DFT results

C2H4 adsorbed on Si0.5Ge0.5(100) with OH on the Si and H on the Ge of each dimer, on alternate sides of the row, 0.82 intact molecules per nm²
functional: r2SCAN+rVV10
remark: one random arrangement of the alloy; at best metastable, as a reacted form is lower in r2SCAN+rVV10
shortest non-bonded adsorbate C to surface H distance: 2.26 Å
largest-magnitude change in C-C bond length on adsorption (signed): 0.004 Å
largest C-H bond length change, adsorbed minus free molecule: 0.001 Å